Simulation summary

| formula | symmetry | functional | result |
|---|---|---|---|
| Ti4Ni2O | Fd-3m | r2SCAN | ε″ (interband, 0.5 eV) 56; ε″ (interband, 0.75 eV) 40; ε″ (interband, 1 eV) 34; ε″ (interband, 1.25 eV) 30; ε″ (interband, 1.5 eV) 22; ε″ (interband, 2 eV) 19 |
| Rh8Pt2Al | C2/m | r2SCAN | ε″ (interband, 3 eV) 14; ε″ (interband, 5 eV) 4.8 |